DFT results

formula; symmetry; theory; remark; result; measured
NaCl-type manganese(II) telluride; -; r²SCAN+rVV10; -; "maximum local magnetic moment 4.38 μ_B; μ_0M_s 0.00 T; energetic preference for ferromagnetism over the lowest-lying alternative ordering -85 meV per magnetic atom"; MnTe (NiAs type, P63/mmc): ordered moment 5 μB (for Mn)
L12 InLa3; -; DFT-r2SCAN; the magnetic order is undecided; "maximum local magnetic moment 0.21 μ_B; μ_0M_s 0.08 T; abs((N_↑ − N_↓)/(N_↑ + N_↓)) at EF 16 %; energetic preference for ferromagnetism over the lowest-lying alternative ordering 2.2 meV per magnetic atom"; -
Cr2GaSc; I4/mmm, no. 139; r²SCAN+rVV10; -; "maximum local magnetic moment 3.56 μ_B; μ_0M_s 0.00 T; energetic preference for ferromagnetism over the lowest-lying alternative ordering -473.5 meV per magnetic atom"; -
C2CoTh2Y3; Pmmm, no. 47; DFT-r2SCAN; -; "maximum local magnetic moment 1.01 μ_B; μ_0M_s 0.03 T; abs((N_↑ − N_↓)/(N_↑ + N_↓)) at EF 2 %; energetic preference for ferromagnetism over the lowest-lying alternative ordering 73 meV per magnetic atom"; -
vanadium(III) oxyfluoride; Pmn2_1, no. 31; r²SCAN+U; -; "maximum local magnetic moment 1.52 μ_B; μ_0M_s 0.71 T; energetic preference for ferromagnetism over the lowest-lying alternative ordering 4 meV per magnetic atom"; -
Li5VO2F4; C2/m; r²SCAN+U; the magnetic order is undecided; "maximum local magnetic moment 1.45 μ_B; μ_0M_s 0.00 T"; -
chromium thiochloride; Pmmn, no. 59; r²SCAN+rVV10; the magnetic order is undecided; "maximum local magnetic moment 2.76 μ_B; μ_0M_s 0.58 T; energetic preference for ferromagnetism over the lowest-lying alternative ordering 0.0 meV per magnetic atom"; -
BaCo2Ge2O7; Pnma, no. 62; DFT-r2SCAN; -; "maximum local magnetic moment 2.45 μ_B; μ_0M_s 0.00 T; energetic preference for ferromagnetism over the lowest-lying alternative ordering -22 meV per magnetic atom"; -
CsGdS2; R-3m; r²SCAN+rVV10; -; "maximum local magnetic moment 6.97 μ_B; μ_0M_s 0.00 T; energetic preference for ferromagnetism over the lowest-lying alternative ordering -2 meV per magnetic atom"; -
AgIMnO6; R3, no. 146; r²SCAN+U; the magnetic order is undecided; "maximum local magnetic moment 2.65 μ_B; μ_0M_s 0.29 T; energetic preference for ferromagnetism over the lowest-lying alternative ordering 0.1 meV per magnetic atom"; -
LiMnSb; F-43m; DFT-r2SCAN; -; "maximum local magnetic moment 4.31 μ_B; μ_0M_s 0.00 T; energetic preference for ferromagnetism over the lowest-lying alternative ordering -124 meV per magnetic atom"; -
BiIMnTe2; R3m, no. 160; r²SCAN+rVV10; -; "maximum local magnetic moment 4.52 μ_B; μ_0M_s 0.00 T; energetic preference for ferromagnetism over the lowest-lying alternative ordering -2 meV per magnetic atom"; -
ScZrCd2; Pm-3m; DFT-r2SCAN; -; "maximum local magnetic moment 0.28 μ_B; μ_0M_s 0.07 T; abs((N_↑ − N_↓)/(N_↑ + N_↓)) at EF 18 %"; -
PaB6; Pm-3m; DFT-r2SCAN; -; "maximum local magnetic moment 0.73 μ_B; μ_0M_s 0.00 T; abs((N_↑ − N_↓)/(N_↑ + N_↓)) at EF 0.0 %; energetic preference for ferromagnetism over the lowest-lying alternative ordering -27 meV per magnetic atom"; -
MnS; P63/mmc; r²SCAN+rVV10; -; "maximum local magnetic moment 4.21 μ_B; μ_0M_s 0.00 T; energetic preference for ferromagnetism over the lowest-lying alternative ordering -236 meV per magnetic atom"; MnS (α, Fm-3m): ordered moment 5 μB (for Mn, 4.2 K)
Ru3ScSi2; P6/mmm, no. 191; r²SCAN+rVV10; -; "maximum local magnetic moment 0.34 μ_B; μ_0M_s 0.12 T; abs((N_↑ − N_↓)/(N_↑ + N_↓)) at EF 17 %; energetic preference for ferromagnetism over the lowest-lying alternative ordering 3 meV per magnetic atom"; -